Crystal, Space group, Case, Functional, Result
SnSiO4, F-43m, -, DFT (PBE), density 2.559 g/cm³; mean distance to the nearest neighbour 1.671 Å; lattice constant a 8.179 Å; mean distance from the Sn site to its 4 nearest neighbours 1.920 Å
CdBiSbTe₄, -, 2D slab, DFT (PBEsol), mean distance to the nearest neighbour 2.991 Å; height between the outermost atoms 10.68 Å; lattice constant a 4.305 Å; mean distance from the Cd site to its 6 nearest neighbours 2.984 Å
cubic W₂Co₉Ni₁₂B₆, "Fm3̄m, No. 225", -, DFT (PBE), lattice constant a 10.45 Å
hexagonal TaGe, "P6₃/mmc, No. 194", -, DFT-LDA, volume 21.2 Å³ per atom
rhombohedral ordered Hg₀.₅Zn₀.₅Te, "R3m, No. 160", "+3.6% (112̄0) biaxial strain, out-of-plane dimension fixed", DFT (PBE), mean distance to the nearest neighbour 2.794 Å; shortest distance from Hg to its first shell of neighbours 2.894 Å; longest distance from Hg to its first shell of neighbours 2.940 Å
BiSbTe2, P3m1, "-3.6% biaxial strain in the (0001) plane, other dimensions held", MACE-MPA-0+D3(BJ) (machine-learned potential), "energy relative to the unstrained cell 25.13 meV/atom; mean in-plane stress, positive in tension -3.636 GPa"
RhAl3, Pm-3m, -2% uniaxial strain along [111], revTPSS, "density of states within about 0.2 eV of the Fermi level 0.307 states/eV per atom; mean Fermi velocity 6.212 10⁵ m/s; energy relative to the unstrained cell 3.522 meV/atom; uniaxial stress, positive in tension -4.163 GPa"
orthorhombic ordered W₀.₅Mo₀.₅Ni, "Pmm2, No. 25", ε_biax = +1.6% in the (100) plane, LAK, "density of states within about 0.2 eV of the Fermi level 0.767 states/eV per atom; energy relative to the unstrained cell 9.523 meV/atom; mean in-plane stress, positive in tension 6.970 GPa"